First-principles data

We ran PET-OMAD-S (machine-learned potential) on LuWO$_{4}$ [Cmmm] (remark: doubtful: it relaxed to a cell whose proportions differ from the given one's by over 8%) and found that its incompressibility is 169 GPa.

We ran DFT (PBEsol) on chalcopyrite BeCN$_{2}$ and found that its incompressibility is 330 GPa.

When MnCoP [P$\bar{6}$2m] (with the lattice vectors of MnRhP) is calculated with SevenNet-l3i5 (machine-learned potential), the incompressibility is 109 GPa.

When HgTlAsSe [R3m] is calculated with PET-OMAD-S (machine-learned potential), the incompressibility is 48 GPa.

We ran PET-OMAD-S (machine-learned potential) on LuTaN$_{2}$ [P6$_{3}$/mmc] and found that its incompressibility is 241 GPa.

When CoNiAs [F-43m] is calculated with r2SCAN meta-GGA (remark: doubtful: the cells may be in different spin or electronic states, so their differences needn't come from the stated change), the incompressibility is 183 GPa.

When Na$_{2}$TiN$_{2}$ [P$\bar{3}$m1] is calculated with HSE06 hybrid DFT, the incompressibility is 42 GPa.

We ran PET-OMAD-S (machine-learned potential) on Mg3Lu4Ga [P4/mmm] and found that its incompressibility is 52 GPa.

We ran r2SCAN meta-GGA on GaAlPSb [Pmc2$_{1}$] and found that its incompressibility is 68 GPa.

When Cs2PdH6 [Fm-3m] is calculated with HSE06 hybrid DFT, the incompressibility is 12 GPa.

When ErOs2 [Fd-3m] is calculated with PET-OMat-S (machine-learned potential), the incompressibility is 212 GPa.

We ran HSE06 hybrid DFT on Zr$_{6}$CrSb$_{2}$ [P$\bar{6}$2m] and found that its incompressibility is 119 GPa.

We ran HSE06 hybrid DFT on NbRh4Al [F-43m] (on the lattice of NbCo4Al) and found that its incompressibility is 658 GPa.

We ran SevenNet-l3i5 (machine-learned potential) on AlNbO4 [P21212] and found that its incompressibility is 195 GPa.

We ran PET-OMat-S (machine-learned potential) on ZrNiGa [P63/mmc] and found that its incompressibility is 125 GPa.

When NbCrIr6 [P4/mmm] is calculated with SevenNet-l3i5 (machine-learned potential), the incompressibility is 315 GPa.